In the lab, SiO2 (amorphous) shows an ionisation energy of 9.4 eV. HSE06 gives α-quartz silica (101̄0) (P3₂21) (thickness t = 7.1 Å) (remark: doubtful: the cell's symmetry or starting geometry may have kept it from a lower structure) an IP of 8.52 eV.
PBEsol predicts that Ge₃Si (100) (P4̄m2) (slab thickness 9.9 Å, H-passivated) has an IP of 4.40 eV.
r2SCAN+D4 gives HgMgSeTe (112̄0) (R3m) (thickness t = 11.2 Å) an IP of 5.54 eV.
HSE06@PBE gives a sheet of Cd2I3Cl (R-3m) (3 layers) an IP of 6.89 eV.
PW91 gives the (110) surface of γ-CuBr (F-43m) (15.8 Å film) an IP of 5.15 eV.
rSCAN predicts that a 2D form of BN (boron nitride) (P6̄m2) (2 ML) (remark: doubtful) has an IP of 6.17 eV.
PBE gives a (110)-oriented surface of GeSe₂ (germanium diselenide) (I4̄2d) (thickness t = 10.7 Å) an IP of 6.12 eV.
HSE06@PBE gives zinc-blende SiGe (110) (slab thickness 9.8 Å, H-passivated) an IP of 4.83 eV.
PBEsol gives the (100) surface of MgTe3 (P-421m) (7.8 Å film) (remark: doubtful: the cells may differ in a second way, such as a distortion that only some of them made, so their differences needn't come from the stated change) an IP of 5.13 eV.
PBE gives Cd₃SSe₂ (110) (Cmc2₁) (thickness t = 4.2 Å) an IP of 5.99 eV.
LDA gives CdHgAsI (112̄0) (R3m) (thickness t = 9.2 Å) an IP of 5.53 eV.
SCAN gives zinc-blende aluminum phosphide (110) (thickness t = 9.7 Å) an IP of 5.98 eV.
HSE06 gives the (110) surface of rock-salt LiCl (Fm-3m) (9.0 Å film) an IP of 7.50 eV.
LDA predicts that SnGeSiN₄ (010) (P2₁/m) (thickness t = 4.7 Å) has an IP of 6.03 eV.
PW91 gives a 2D form of Mo₃TeSe₅ (remark: doubtful) an IP of 5.09 eV.
r2SCAN+rVV10 gives the (110) surface of YScN2 (P4/mmm) (11.8 Å film) an IP of 3.42 eV.